{"formula": "CrPt₃", "sg": "P6₃/mmc", "xc": "PBEsol+DMFT", "largest lasting moment of a d shell in the paramagnet [μB]": 3.579, "largest instantaneous moment of a d shell [μB]": 3.812}
{"formula": "L12 Ni₃Fe", "sg": "Pm-3m", "case": "hafnium dopant on an iron site, substituted fraction x = 1/8", "xc": "TM", "density of states within about 0.4 eV of the Fermi level [states/eV per atom]": 0.745, "spin polarisation near the Fermi level [%]": -54.88, "net spin moment of the cell [μB]": 34.89, "largest spin moment on one atom [μB]": 3.008}
{"formula": "LiLa₂NbO₆", "sg": "P2₁/c", "xc": "GGA-PBEsol", "shear modulus (Hill average) [GPa]": 55.17, "Young's modulus (Hill average) [GPa]": 140.4, "Poisson's ratio (Hill average)": 0.273, "longitudinal speed of sound in a polycrystal [km/s]": 5.331, "transverse speed of sound in a polycrystal [km/s]": 2.980}
{"formula": "PtPdZn₄", "case": "slab model of the (100) surface, ~8 Å thick, indexed on the ordered crystal's axes", "xc": "rVV10", "computed band gap [eV]": 0.00}
{"formula": "Cs₂CuBrCl₆", "sg": "I4/mmm", "case": "(100) surface plane, t_film = 15.0 Å", "xc": "HSE", "electron affinity [eV]": 5.88}
{"formula": "H₂HgNCl", "sg": "Pmma", "case": "neutral nitrogen vacancy defect, pure-element reservoirs, 40-atom supercell", "xc": "PET-OMat-S+D3(BJ) (machine-learned potential)", "formation energy [eV]": 2.76}
{"formula": "Ge₃C", "sg": "Imm2", "xc": "GFN1-xTB (tight binding)", "volume [Å³/atom]": 18.2}
{"formula": "Zn₃In", "case": "slab model of the (001) surface, ca. 8 Å thick, outermost indium exchanged for lead", "xc": "HSE", "work function [eV]": 4.17}
{"formula": "Y₄Pd₂Ag", "sg": "R-3m", "case": "(10-11) surface plane, t_film = 12.6 Å", "xc": "r²SCAN", "density of states within about 0.2 eV of the Fermi level [states/eV per atom]": 0.743}
{"formula": "Ru4NiAl5", "sg": "P4/mmm", "case": "(101) surface, 11.7 Å film", "xc": "BEEF-vdW", "density of states within about 0.2 eV of the Fermi level [states/eV per atom]": 0.714}
{"formula": "LiCdInTe₂Se", "sg": "P1", "xc": "r²SCAN", "bulk modulus [GPa]": 31}
{"formula": "Ag₂CdGeS₄", "sg": "I-42m", "case": "neutral sulfur vacancy defect, pure-element reservoirs, 32-atom supercell", "xc": "GGA-PBEsol", "formation energy [eV]": 1.83}